Crystal & Symmetry & System & Functional & Phonon resistivity ρ$_{ph}$ perpendicular to c at T = 300 K [uOhm cm] & Phonon-limited resistivity along the c axis at 300 K [uOhm cm] & Electron-phonon coupling constant λ & Electronic MFP λ$_{e}$ (T = 300 K) [nm] \\
\hline
Sr$_{2}$Rh$_{3}$Al & R$\bar{3}$m & with the lattice vectors of Ca$_{2}$Rh$_{3}$Al & r²SCAN & 19.82 & 16.32 & 0.273 & 10.13 \\